Crystal; Space group; System; Theory; Remark; Highest stable q [e]
monoclinic HfO2; No. 14; lanthanum–lanthanum complex (La(Hf)–La(Hf)); HSE06 hybrid DFT; "the host may rearrange around La_Hf–La_Hf(+1); a lower state of La_Hf–La_Hf(+1) may be missing; shallow levels aren't counted"; 1